DFT results

YRu2Ge2 (I4/mmm), Si substituting for Ge, 1 in 10 / r2SCAN / lattice constant a 4.234 angstrom / lattice constant c 9.775 angstrom / average distance from the dopant site to its 5 nearest neighbors 2.390 angstrom / relative change in mean atomic volume -0.655 %
MgCd4S3Te2 (I-4m2) / HSE06 / lattice constant a 4.354 angstrom / lattice constant c 30.38 angstrom / density 4.759 g/cm³ / mean nearest-neighbour distance 2.631 angstrom / shortest interatomic distance d_min 2.571 angstrom
Zr4ZnGa (P4/mcc) / r2SCAN / lattice constant a 6.822 angstrom / lattice constant c 5.213 angstrom / density 6.843 g/cm³ / mean nearest-neighbour distance 2.797 angstrom / shortest interatomic distance d_min 2.607 angstrom
Al8AsSb7 (P3m1) / r2SCAN / lattice constant a 4.314 angstrom / lattice constant c 28.42 angstrom